Calculated properties

- zinc-blende aluminum phosphide [F-43m]: rev-vdW-DF2 (remark: not checked against measurements; has imaginary modes) heat of formation at 298 K from solid aluminum and black phosphorus, with harmonic phonons -0.673 eV per atom
- amorphous SiO2 with 4.1 OH per nm², reaction O-H* + HfCp2Me2 → O-Hf(C5H5)2Me* + CH4 (HfCp2Me2 = bis(cyclopentadienyl)dimethylhafnium) at a full inhibitor layer of (dimethylamino)trimethylsilane (bound by SiMe3(NMe2) + H* → SiC3H9* + C2H7N; 2.8 per nm²), 1.45 nm² cell: HSE06-D3(BJ)//r2SCAN+rVV10 (remark: not checked against measurements; from a constrained structure, not a true saddle; one patch of a glass that a learned potential made; the slab has a lower form; the true top may be higher) apparent barrier (transition state vs. separated reactants) 2.03 eV, reaction barrier from the adsorbed state 2.67 eV, transition-state destabilization by the inhibitor (positive if raised), inhibited minus uninhibited surface at their respective best sites 2.87 eV
- Al [Fm-3m], free-standing 1.15 nm thick (111) film, 5 atomic layers, 300 K, current along [1-21]: DFT (r2SCAN) (remark: not checked against measurements) conductance per unit width in the ballistic limit (Fermi energy shifted by -0.2 eV) 21.1 G₀/nm, conductance per unit width in the ballistic limit (Fermi energy shifted by -0.1 eV) 21.7 G₀/nm, conductance per unit width in the ballistic limit (Fermi energy shifted by +0.1 eV) 21.6 G₀/nm, conductance per unit width in the ballistic limit (Fermi energy shifted by +0.2 eV) 21.6 G₀/nm
- 3C-silicon carbide [F-43m], Br atom occupying a C lattice site, charge +3, no free-carrier scattering, 1e20 defects/cm³: r2SCAN + T-matrix and Boltzmann transport (remark: this method missed its lab check on dopants that give free carriers; the defect's scattering is probably a little low) mean phonon-defect scattering rate τ⁻¹ at 2 THz from the force-constant perturbation V_K alone 0.10 ns⁻¹, mean phonon-defect scattering rate τ⁻¹ at 3 THz from the force-constant perturbation V_K alone 0.58 ns⁻¹, mean phonon-defect scattering rate τ⁻¹ at 4 THz from the force-constant perturbation V_K alone 2.2 ns⁻¹, mean phonon-defect scattering rate τ⁻¹ at 6 THz from the force-constant perturbation V_K alone 26 ns⁻¹, mean phonon-defect scattering rate τ⁻¹ at 8 THz from the force-constant perturbation V_K alone 170 ns⁻¹, mean phonon-defect scattering rate τ⁻¹ at 12 THz from the force-constant perturbation V_K alone 92 ns⁻¹
- uncovered (110) face of molybdenum, band of the rock of CH3 bonded to C (mixed with the twist of CH2 bonded to C and S; the higher in wavenumber of 2 such; one mode per cell) at the reacting site after the step EtSH → SEt* + H* (EtSH dissociates at a bond to H), 1.1 nm² cell: r2SCAN+rVV10 (remark: the product may have lower forms) weight of the assigned motion in the band 32 %
- CsCl-type YTl [Pm-3m], r2SCAN structure: hybrid DFT (HSE06) ρλ at constant λ 17.9 ×10⁻¹⁶ Ω m²
- m-HfO2 (100) slab in vacuum (P21/c, 6 cation layers), with 2 H2O taken up on each face per 27 Å² cell: r2SCAN on r2SCAN+rVV10 geometries (remark: not checked against measurements) formation energy relative to monoclinic P21/c bulk and gas-phase H2O at 0 K -34.6 meV per cation
- CH2CHC(ads) → CHCHC(ads) + H(ads) on ε-TaN(10-11) (N termination): harmonic transition-state theory on r2SCAN+rVV10//rev-vdW-DF2 (remark: the same calculation in rev-vdW-DF2 missed its lab check on barriers) log₁₀ of the forward rate constant k_f (s⁻¹) at 200 °C 0.4, log₁₀ of the forward rate constant k_f (s⁻¹) at 300 °C 2.7, log₁₀ of the forward rate constant k_f (s⁻¹) at 400 °C 4.3, log10 k_b (s⁻¹ per site, unit coverages) at 300 °C 0.3
- Ni3Si [Pm-3m], B trapped at a vacancy of Si, B next to 12 Ni: r2SCAN+rVV10 on rescaled r2SCAN geometries (remark: not checked against measurements) interstitial B–vacancy binding energy without zero-point correction (positive = attractive) 2.36 eV, vacancy trap binding energy for the boron interstitial (attraction positive, r2SCAN ZPVE included) 2.47 eV
- single Br-for-Si substitution 3.1 Å beneath the terminating Ni layer of δ-Ni2Si(100), axes b < a < c: RPBE on rescaled rev-vdW-DF2 geometries (remark: the same calculation in rev-vdW-DF2 missed its lab check on pure metals; the clean slab may be magnetic) substitution energy ΔE_sub (Br source: HBr gas minus 0.5 H2, Si sink: solid Si) 4.65 eV
- gas-phase dissociative electron attachment e⁻ + WMe → W + CH3⁻: r2SCAN-D4//ωB97X-D3(BJ) (remark: not checked against measurements; a ground state's spin is unsure) thermochemical onset at 0 K 2.67 eV
- amorphous mixed oxide of indium, gallium and zinc in the atomic proportions 10:1:1, In atom (with a share of the trapped electrons; neighbours O at 2.17, 2.19, 2.20 and 2.39 Å; nearest metal In at 2.97 Å; 1.95 Å from the defect) at an O vacancy holding one H (charge -1; as H on metal; the missing O was bonded to 3 In and 1 Zn; nearest metals In at 1.7 Å, In at 2.0 Å, In at 2.3 Å, In at 3.5 Å and In at 3.9 Å): DFT (r2SCAN) (remark: such values missed their lab check, which had only other elements; a learned potential made the glass; it may ionize in a larger cell; metals trap two of the electrons, and in HSE06 such forms are almost never as stable as charge +1) C_Q(¹¹⁵In) -230 MHz, quadrupole asymmetry parameter η 0.76
- monoclinic ZrO2 [P21/c], N on O's site, charge +4, at a 3-fold site of O, C1 symmetry: DFT (r2SCAN) interatomic distance d_N–O from the defect N, averaged over 2 adjacent O atoms 1.362 Å, total spin moment m_spin 1 μB
- elementary step SiBr3* + * → SiBr2* + Br* on NbSi2(10-12) with Si termination: rev-vdW-DF2 (remark: not checked against measurements) reaction energy with each species adsorbed separately -0.42 eV
- otherwise clean Si(001)-2×1 with one Ge atom occupying the closest equivalent top site that is not bonded to the site, reaction H* + H* → H2(g) (recombinative desorption) at the two atoms of one dimer (Si-H and Si-H), 2.36 nm² cell: transition-state theory on rev-vdW-DF2//r2SCAN+rVV10 (remark: r2SCAN+rVV10 missed its lab check on barriers) lg(k/s⁻¹) at 400 °C -3.3, lg(k/s⁻¹) at 600 °C 0.6, lg(k/s⁻¹) at 800 °C 3.0, lg(k/s⁻¹) at 1000 °C 4.7
- Cu-Al compound Cu2Al3 [P-3m1], Al vacancy defect, the 2d Al site: PBEsol + dilute-defect thermodynamics (remark: not checked against measurements) effective defect formation energy in the stoichiometric compound at low temperature 0.83 eV